OH-terminated amorphous SiO2 (4.1 OH nm⁻²), reaction [C2H3O2]* + MoO2Cl2 → Cl* + [C2H3O2]MoO2Cl at a full inhibitor layer of acetic acid (bound by AcOH + OH* → C2H3O2* + H2O; 3.4 per nm²), 1.45 nm² supercell, gas pressure 10 Pa by transition-state theory on rev-vdW-DF2//r²SCAN+rVV10 (remark: not checked against measurements; a higher saddle may lie on the way; an unconfirmed saddle; one patch of a glass that a learned potential made; the by-product is still bonded; the slab has a lower form; with estimated vibrations) → log10 of the net rate per site in s⁻¹, ignoring competing reactions (250 °C) -9.5, log10 of the net rate per site in s⁻¹, ignoring competing reactions (400 °C) -7.5, log10 of the net rate per site in s⁻¹, ignoring competing reactions (550 °C) -6.3